Simulation summary

* BH2 adsorbed on Ru(0001) precovered with 6.9 Cl per nm², 1.02 nm² cell: r2SCAN+rVV10//rev-vdW-DF2 (remark: the same calculation in rev-vdW-DF2 missed its lab check on clean surfaces) formation energy with BH3(g) and H2(g) as reference states -1.77 eV, ΔE_ads relative to the clean surface (positive = weaker adsorption) 0.79 eV
* CHCC(O)CHCHCC adsorbate on Rh(100): RPBE//rev-vdW-DF2 (remark: the same calculation in rev-vdW-DF2 missed its lab check) formation energy relative to CH4(g), H2O(g) and H2(g) 10.03 eV
* AlH3Cl/NiAl(100) (Al-terminated): rev-vdW-DF2 (remark: this method missed its lab check) formation energy (reference species: Al(s), HCl(g), H2(g)) -3.37 eV
* CH3CH2C adsorbate on Ir(100): r2SCAN+rVV10//rev-vdW-DF2 (remark: the same calculation in rev-vdW-DF2 missed its lab check) formation energy with CH4(g) and H2(g) as reference states 1.21 eV
* H interstitial near the 4H-SiC(11-20)/nitrided SiO2 interface, 1.4 Å into the amorphous SiO2 from interface 1, bonded to 1 N at charge +1, bonded to 1 Si at charge -1, Fermi level at the VBM of 4H-SiC, against H2 molecules: HISS (remark: one site in one model; the H stays a proton, with its electrons on the stack's own atoms; not checked against measurements) defect formation energy E_f for q = 0 2.09 eV